DFT results

1. Al7Cr in Fm-3m, neutral nitrogen in an interstitial position, cell size N_atoms = 32: PBEsol+DMFT highest long-lived on-site d-electron moment in the paramagnetic (PM) phase 3.244 μB, maximum instantaneous local moment of a d shell 3.529 μB
2. Al3Co3NbTa in P4mm: PBEsol+DMFT highest long-lived on-site d-electron moment in the paramagnetic (PM) phase 0.348 μB, maximum instantaneous local moment of a d shell 1.744 μB
3. AlCTi2 MAX phase, manganese-on-aluminum substitution, 25% Mn doping: PBEsol+DMFT highest long-lived on-site d-electron moment in the paramagnetic (PM) phase 3.445 μB, maximum instantaneous local moment of a d shell 3.629 μB
4. CaNNiP, (100) thin film, around 7 Å in thickness, indices relative to the ordered structure's axes, outermost Ca exchanged for Cd: PBEsol+DMFT highest long-lived on-site d-electron moment in the paramagnetic (PM) phase 0.000 μB, maximum instantaneous local moment of a d shell 0.735 μB
5. Y2Ni4GeAs3 in P-4m2, Co substituting for As (5-fold site), 16.7% Co: PBEsol+DMFT highest long-lived on-site d-electron moment in the paramagnetic (PM) phase 1.247 μB, maximum instantaneous local moment of a d shell 1.710 μB
6. MgTiIrAl in F-43m: PBEsol+DMFT highest long-lived on-site d-electron moment in the paramagnetic (PM) phase 0.044 μB, maximum instantaneous local moment of a d shell 1.636 μB
7. AlCuIrPt in F-43m, palladium-on-platinum substitution, sublattice concentration 1/8: PBEsol+DMFT highest long-lived on-site d-electron moment in the paramagnetic (PM) phase 0.005 μB, maximum instantaneous local moment of a d shell 0.700 μB
8. NiO6OsTl2 in Fm-3m, neutral missing oxygen atom, cell size N_atoms = 40: PBEsol+DMFT (remark: not the ground state) highest long-lived on-site d-electron moment in the paramagnetic (PM) phase 1.866 μB, maximum instantaneous local moment of a d shell 1.917 μB
9. Mg5NiO6 in C2/m, neutral H interstitial, 36-atom cell: PBEsol+DMFT highest long-lived on-site d-electron moment in the paramagnetic (PM) phase 1.889 μB, maximum instantaneous local moment of a d shell 1.917 μB
10. As4Ca2Cu3Ni in P-4m2: PBEsol+DMFT highest long-lived on-site d-electron moment in the paramagnetic (PM) phase 0.148 μB, maximum instantaneous local moment of a d shell 0.975 μB
11. Ni3Sb in I4/mmm, (100) surface, 3.7 Å film: PBEsol+DMFT highest long-lived on-site d-electron moment in the paramagnetic (PM) phase 0.320 μB, maximum instantaneous local moment of a d shell 1.005 μB, mass enhancement factor 2.120
12. AlV3 in Pm-3n, silver-on-aluminum substitution, sublattice concentration 1/8: PBEsol+DMFT highest long-lived on-site d-electron moment in the paramagnetic (PM) phase 0.443 μB, maximum instantaneous local moment of a d shell 1.958 μB
13. As2Cr2Sr in I4/mmm, neutral hydrogen in an interstitial position, cell size N_atoms = 25: PBEsol+DMFT (remark: not the ground state) highest long-lived on-site d-electron moment in the paramagnetic (PM) phase 3.178 μB, maximum instantaneous local moment of a d shell 3.525 μB
14. Heusler GdInPd2 (110), film 4.8 angstroms in thickness: PBEsol+DMFT highest long-lived on-site d-electron moment in the paramagnetic (PM) phase 0.000 μB, maximum instantaneous local moment of a d shell 0.712 μB, mass enhancement factor 1.008
15. MnO6Sr2Zr in Fm-3m, sulfur-on-oxygen substitution, sublattice concentration 1/24: PBEsol+DMFT (remark: not the ground state) highest long-lived on-site d-electron moment in the paramagnetic (PM) phase 2.959 μB, maximum instantaneous local moment of a d shell 3.158 μB
16. Cd2MnO6Sb in C2/m, copper-on-cadmium substitution, sublattice concentration 1/8: PBEsol+DMFT (remark: not the ground state) highest long-lived on-site d-electron moment in the paramagnetic (PM) phase 3.906 μB, maximum instantaneous local moment of a d shell 3.984 μB
17. Mo3Te8V in P-6m2, selenium-on-tellurium substitution (site 3 of 4), sublattice concentration 1/24: PBEsol+DMFT highest long-lived on-site d-electron moment in the paramagnetic (PM) phase 0.772 μB, maximum instantaneous local moment of a d shell 2.006 μB
18. CrMoRu6Al4 in Amm2: PBEsol+DMFT highest long-lived on-site d-electron moment in the paramagnetic (PM) phase 1.702 μB, maximum instantaneous local moment of a d shell 2.497 μB, mass enhancement factor 2.249
19. AlF5Mn in Cmcm: PBEsol+DMFT highest long-lived on-site d-electron moment in the paramagnetic (PM) phase 4.924 μB, maximum instantaneous local moment of a d shell 4.932 μB
20. AlB2 in P6/mmm, palladium-on-aluminum substitution, sublattice concentration 1/24: PBEsol+DMFT highest long-lived on-site d-electron moment in the paramagnetic (PM) phase 0.025 μB, maximum instantaneous local moment of a d shell 0.855 μB
21. Te6Zr5 in P-3m1, ruthenium-on-zirconium substitution (site 1 of 4), sublattice concentration 1/15: PBEsol+DMFT highest long-lived on-site d-electron moment in the paramagnetic (PM) phase 0.163 μB, maximum instantaneous local moment of a d shell 1.520 μB
22. N2VW in P3m1, nickel-on-vanadium substitution (site 3 of 3), sublattice concentration 1/12: PBEsol+DMFT highest long-lived on-site d-electron moment in the paramagnetic (PM) phase 0.393 μB, maximum instantaneous local moment of a d shell 1.765 μB
23. HfNiRh4Zn2 in P4/mmm, neutral missing zinc atom (site 2 of 2), cell size N_atoms = 32: PBEsol+DMFT highest long-lived on-site d-electron moment in the paramagnetic (PM) phase 0.600 μB, maximum instantaneous local moment of a d shell 1.173 μB
24. NiO6V2 in Amm2: PBEsol+DMFT highest long-lived on-site d-electron moment in the paramagnetic (PM) phase 1.832 μB, maximum instantaneous local moment of a d shell 1.887 μB
25. Mo3S6Se2V in P3m1, neutral missing sulfur atom (site 3 of 6), cell size N_atoms = 36: PBEsol+DMFT highest long-lived on-site d-electron moment in the paramagnetic (PM) phase 0.521 μB, maximum instantaneous local moment of a d shell 1.831 μB
26. FeNaO8Se2 in C2/m: PBEsol+DMFT highest long-lived on-site d-electron moment in the paramagnetic (PM) phase 4.704 μB, maximum instantaneous local moment of a d shell 4.732 μB
27. BaMnP2Rh (100) in I-4m2, film 5.9 angstroms in thickness: PBEsol+DMFT highest long-lived on-site d-electron moment in the paramagnetic (PM) phase 3.019 μB, maximum instantaneous local moment of a d shell 3.261 μB
28. Ba3HfO9Ti2 in P-3m1, vanadium-on-titanium substitution, sublattice concentration 1/4: PBEsol+DMFT highest long-lived on-site d-electron moment in the paramagnetic (PM) phase 0.959 μB, maximum instantaneous local moment of a d shell 1.542 μB
29. K2NiF4-type O4Sr2V: PBEsol+DMFT highest long-lived on-site d-electron moment in the paramagnetic (PM) phase 0.695 μB, maximum instantaneous local moment of a d shell 1.578 μB
30. NiWO4 in P2/c, In substituting for Ni, 1 in 4: PBEsol+DMFT (remark: not the ground state) highest long-lived on-site d-electron moment in the paramagnetic (PM) phase 1.856 μB, maximum instantaneous local moment of a d shell 1.902 μB
31. rutile VO2 in P42/mnm, (110) surface, 6.4 Å film: PBEsol+DMFT highest long-lived on-site d-electron moment in the paramagnetic (PM) phase 0.728 μB, maximum instantaneous local moment of a d shell 1.623 μB, mass enhancement factor 2.430
32. Ir5Ru9 in P3m1, cobalt-on-ruthenium substitution (site 4 of 9), 11.1% Co doping: PBEsol+DMFT highest long-lived on-site d-electron moment in the paramagnetic (PM) phase 0.725 μB, maximum instantaneous local moment of a d shell 1.666 μB